ordered In0.8Ga0.2Te0.6Se0.4 (space group R-3m), (11-20) slab, 6.3 Å thin film by r2SCAN -> electron work function 4.65 eV